* IrBi₆O₁₂ (R3̄, no. 148): DFT-r2SCAN ΔHf -1.14 eV atom⁻¹
* Dy2PdGeO6 (P21/c): DFT-r2SCAN ΔHf -2.60 eV atom⁻¹
* InCr2Mo5O12 (R3): r2SCAN+U ΔHf -2.02 eV atom⁻¹
* CdAg₄K₂F₁₆ (P422, no. 89): DFT-HSE06 ΔHf -1.57 eV atom⁻¹
* MoGaCuO₅ (P1̄, no. 2): DFT-r2SCAN ΔHf -1.77 eV atom⁻¹
* Mo₂ZnO₇ (P1̄, no. 2): DFT-r2SCAN ΔHf -1.94 eV atom⁻¹
* BiCu₂O₆P (Pnma, no. 62): r2SCAN+U ΔHf -1.62 eV atom⁻¹
* ordered Mg₀.₂₅Zn₀.₇₅S (C2, no. 5): DFT-r2SCAN ΔHf -0.98 eV atom⁻¹